With MACE-MPA-0 (machine-learned potential), we obtain for Pt₅Co₄Fe in Pmmm a formation enthalpy of -0.12 eV/atom.
Calculations on Sn substituting for Ge in Sc4Ge2O in I4/mmm (1 in 10) with DFT-LDA yield an electronic DOS in a window of about ±0.4 eV centered on the Fermi energy of 0.783 states/eV per atom.
Calculations on a Mn-on-Mo substitution (MnMo) (site 2 of 2) in β-magnesium molybdate in C2/m (substituted fraction x = 1/4) with HSE06 hybrid DFT yield a calculated HOMO-LUMO energy gap ΔEHL of 2.151 eV, a total spin magnetic moment of the cell of 1 μ_B and a largest local spin magnetic moment μ_spin of 0.899 μ_B.
Calculations on Bi substituting for Pb (next to 4 S and 2 Se) in Pb3SnS2Se2 in P-1 (1 in 12) with HSE06 hybrid DFT yield a calculated max. energy gap near EF of 0.355 eV and a calculated HOMO-LUMO energy gap ΔEHL of 0.000 eV.
Calculations on the (010) facet of Mo₃TaTi in Fmm2 (d_slab = 6.8 Å) with N12 (remark: doubtful: the average over energy may be far from the value at the Fermi level itself, and can even change the other way) yield an electronic DOS in a window of about ±0.2 eV centered on the Fermi energy of 1.207 states/eV per atom.
With AM05, we obtain for the neutral B vacancy (VB) (site 2 of 2) in Al₃B₂As₅ in R3m (70-atom supercell, elemental reference states) (remark: doubtful: it includes the strain energy of another functional's geometry) a defect formation energy of 0.58 eV.
With r2SCAN meta-GGA, we obtain for a Ga-on-Zn substitution (GaZn) in ZnLaC in C2/m (substituted fraction x = 1/8) an electronic DOS in a window of about ±0.4 eV centered on the Fermi energy of 0.617 states/eV per atom.
Calculations on GaRhZr₄ in I422 with r2SCAN+D3(BJ)+SOC yield an electronic DOS in a window of about ±0.2 eV centered on the Fermi energy of 0.781 states/eV per atom.
With r2SCAN+D3(BJ)+SOC, we obtain for a neutral C-on-N antisite defect (CN) (site 3 of 4) in Zr₅Hf₂C₃N₄ in Cm (42-atom supercell) an electronic DOS in a window of about ±0.4 eV centered on the Fermi energy of 0.217 states/eV per atom.
With HISS, we obtain for VCa₂N₃ in Cmc2₁ a calculated max. energy gap near EF of 3.465 eV and a calculated HOMO-LUMO energy gap ΔEHL of 3.465 eV.
With DFT (PBEsol), we obtain for a (001) slab of CrCaO₃ (roughly 8 angstroms thick) (remark: not the ground state) an electronic DOS in a window of about ±0.2 eV centered on the Fermi energy of 0.580 states/eV per atom, a spin polarization near the Fermi level of 99.95 % and a largest local spin magnetic moment μ_spin of 2.008 μ_B.
With r2SCAN+rVV10, we obtain for PtTeCl₂ in P1̄ a me* of 0.57 mₑ.
With SevenNet-l3i5 (machine-learned potential), we obtain for MnTiO₄ in I4̄m2 a mean atomic volume of 11.4 Å³ per atom.
With SevenNet-0 (machine-learned potential), we obtain for VTaSi₂AsP in P4mm a mean atomic volume of 14.8 Å³ per atom.
Calculations on Al₃NiCoRh in P3m1 with HSE06 hybrid DFT (remark: doubtful) yield a formation enthalpy of -0.90 eV/atom.
Calculations on Ni2VPO7 in Cm with HSE06 hybrid DFT yield a calculated max. energy gap near EF of 3.780 eV, a calculated HOMO-LUMO energy gap ΔEHL of 3.780 eV and a largest local spin magnetic moment μ_spin of 1.762 μ_B.
With r2SCAN meta-GGA, we obtain for Pt substituting for Ir in Ti2Ir2Au in P4/mbm (1 in 12) a substitutional energy of -0.36 eV.
With SevenNet-0 (machine-learned potential), we obtain for V4CrMn3 in P4/mmm a formation enthalpy of -0.23 eV/atom.
Calculations on the (001) facet of Ba₃Si₂As₄ in C2/c (d_slab = 12.9 Å) with r2SCAN+D4 yield an E_vac − E_VBM of 3.85 eV.
Calculations on a Se-on-Sb substitution (SeSb) in famatinite (Cu₃SbS₄) (substituted fraction x = 1/4) with SOGGA11 yield an electronic DOS in a window of about ±0.4 eV centered on the Fermi energy of 0.354 states/eV per atom.
Calculations on the neutral Mo vacancy (Vac_Mo) (site 1 of 2) in VMo₃Se₈ in P6̄m2 (36-atom supercell) with PBEsol+DMFT yield a largest long-lived d-shell local moment in the paramagnetic state of 0.589 μ_B and a max. instantaneous d moment of 1.878 μ_B.
With HISS, we obtain for the (010) facet of RuSc₂GeSi in C2/m (d_slab = 4.0 Å) an electronic DOS in a window of about ±0.2 eV centered on the Fermi energy of 0.483 states/eV per atom.
With vdW-DF3-opt2, we obtain for a neutral H interstitial defect (Hᵢ) in SnCa₂S₄ in Pbam (28-atom supercell) a calculated max. energy gap near EF of 0.655 eV and a calculated HOMO-LUMO energy gap ΔEHL of 0.000 eV. When undoped SnCa2S4 (orthorhombic) is measured, the band gap is 2.32 eV.
Calculations on Magnéli phase Ti₆O₁₁ with HSE06 hybrid DFT yield an electronic DOS in a window of about ±0.4 eV centered on the Fermi energy of 0.099 states/eV per atom, a spin polarization near the Fermi level of 74.09 % and a largest local spin magnetic moment μ_spin of 0.473 μ_B.
With MACE-MPA-0 (machine-learned potential), we obtain for a Zr-on-vanadium substitution (Zr_V) in WVNb₂ in P4/mmm (substituted fraction x = 1/8) (remark: not the ground state) a substitutional energy of 0.60 eV.
Calculations on VZr₆Sb₂ in P31m with DFT (PBEsol) yield an electronic DOS in a window of about ±0.4 eV centered on the Fermi energy of 0.863 states/eV per atom.
With r2SCAN meta-GGA, we obtain for the (001) facet of Ni₂HfTe₃ in C2/m (d_slab = 7.1 Å) an electronic DOS in a window of about ±0.2 eV centered on the Fermi energy of 0.794 states/eV per atom.
Calculations on the (110) facet of Al₅NiPd₄ in P4/mmm (d_slab = 8.5 Å) with DFT (PBEsol) yield a specific surface energy of 1.45 J m⁻².
Calculations on the neutral B vacancy (VB) in Pt₆Mg₂B in Fm3̄m (36-atom supercell, elemental reference states) with r2SCAN+D3(BJ)-ATM yield a defect formation energy of 1.76 eV.
Calculations on a Se-on-O substitution (SeO) (next to 1 Fe and 1 Ti) in TiFeBiSrO₆ in R3 (substituted fraction x = 1/24) with r2SCAN meta-GGA (remark: not the ground state) yield a total spin magnetic moment of the cell of 20 μ_B and a largest local spin magnetic moment μ_spin of 3.897 μ_B.
With HISS+SOC, we obtain for a sheet of HfTeHI in R3m (1 layer) a calculated E_gap of 2.37 eV.
With r2SCAN meta-GGA, we obtain for the (010) facet of Ir₅Fe in Cm (d_slab = 6.8 Å) a workfunction of 4.79 eV.